DFT results

| Crystal | Method | Energy from the start [eV] |
|---|---|---|
| Si: silicon with 1 Ge and 1 Sb added, and 3 Si removed, in charge state −1, structure 6b805d | PBEsol | -0.79 |